Calculated properties

LDA gives neutral v_Si (site 11 of 15) in monoclinic SnSi15 (Cm) (simulation box of 48 atoms) (remark: doubtful) a net spin moment of the cell of 0.493 μB and a largest spin moment on one atom of 0.052 μB.